- tetragonal LaNi$_4$As$_3$ (space group P4/mmm): r²SCAN E$_f$ -0.6 eV per atom
- monoclinic KLa$_2$RuO$_6$ (space group P2$_1$/c): r²SCAN E$_f$ -2.6 eV per atom
- Ca2Zn5Ga3 (space group Ibam): r²SCAN E$_f$ -0.4 eV per atom
- monoclinic Tb$_3$In$_5$S$_{12}$ (space group P2$_1$/m): r²SCAN E$_f$ -1.4 eV per atom
- orthorhombic Zr$_3$GaN (space group Cmcm): r²SCAN E$_f$ -1.2 eV per atom
- Ag5Sn2Se7 (space group C2): r2SCAN+rVV10 E$_f$ -0.2 eV per atom
- trigonal InIr$_2$Te$_3$ (space group P$\bar{3}$m1): r2SCAN+rVV10 E$_f$ -0.2 eV per atom
- tetragonal Ca$_2$LaInN (space group P4/mmm): r2SCAN+rVV10 E$_f$ -0.9 eV per atom
- monoclinic Ag$_7$Se$_3$S (space group Cm): r²SCAN E$_f$ -0.1 eV per atom
- cubic ScTiIrZn (space group F$\bar{4}$3m): r²SCAN E$_f$ -0.7 eV per atom
- orthorhombic RhGa$_5$ (space group Cmcm): r²SCAN E$_f$ -0.3 eV per atom
- orthorhombic Co$_2$TaTe$_2$ (space group Pnma): r2SCAN+rVV10 E$_f$ -0.3 eV per atom
- CaTaF7 (space group P21/m): r²SCAN E$_f$ -3.8 eV per atom
- tetragonal Mg$_4$Pd$_3$Sn$_8$ (space group P$\bar{4}$m2): r²SCAN E$_f$ -0.2 eV per atom
- Bi2SbAs3 (space group Pmmn): r2SCAN+rVV10 E$_f$ 0.0 eV per atom
- tetragonal SrAu$_2$InGa (space group P4/nmm): r²SCAN E$_f$ -0.6 eV per atom
- Tl2CdSe4 (space group I-4): r2SCAN+rVV10 E$_f$ -0.4 eV per atom
- monoclinic CaCr$_3$O(PO$_4$)$_3$ (space group P2$_1$/m): r2SCAN+U E$_f$ -2.6 eV per atom
- Tl2CeNpSe4 (space group P2/m): r2SCAN+rVV10 E$_f$ -1.5 eV per atom
- orthorhombic AgSeH (space group Aem2): r2SCAN+rVV10 E$_f$ 0.0 eV per atom
- Zr4Bi3 (space group I-43d): r²SCAN E$_f$ -0.4 eV per atom
- hexagonal Na$_2$MgSi (space group P6$_3$/mmc): r²SCAN E$_f$ -0.1 eV per atom
- monoclinic CsK(SH)$_2$ (space group Pm): r2SCAN+rVV10 E$_f$ -0.9 eV per atom
- cubic CaScAuSn (space group F$\bar{4}$3m): r²SCAN E$_f$ -0.7 eV per atom